Simulation summary

We ran PBEsol on monoclinic CoO2Zn in Cm and found that its E_f is -1.05 eV per atom. When orthorhombic NiSn in Pnma (uniaxially strained by -2.25% along [001], zero transverse strain) is calculated with PBEsol, the wavenumber of the lowest-lying optical phonon at the Brillouin zone centre (negative if imaginary) is 92.35 cm^-1. When tetragonal Co2Sb2TiZr in P-4m2 is calculated with r2SCAN (remark: doubtful), the average electronic part of the relative permittivity is 17.92 and the directionally averaged long-wavelength refractive index is 4.234. We ran PBE on rhombohedral AsGaInN in R3m (ε_[0001] = -1%, uniaxial) and found that its mean ε_trans is 0.220 %. We ran PBE on trigonal Ba2S6VZr in P-3m1 ((11-20) plane strained biaxially by -0.75%) and found that its strain along the (11-20) plane normal is 0.466 %. We ran PBEsol on trigonal Bi2Cu2InPd2Sn in P3m1 (sheared by +3.38% between the [1-100] and [0001] axes) and found that its calculated band gap Eg is 0.00 eV. When Ga4AlAs4Sb in Imm2 (-3.6% uniaxial strain along [001], other dimensions held) is calculated with PET-MAD-S 1.6 (machine-learned potential), the energy relative to the unstrained structure is 9.668 meV per atom and the uniaxial stress (tension positive) is -3.639 GPa. When tetragonal HfO6Pb2Ti in P4mm is calculated with PBE (remark: doubtful: it includes the strain energy of another functional's geometry), the energy per atom referenced to the Pmm2 structure is -5.35 meV per atom.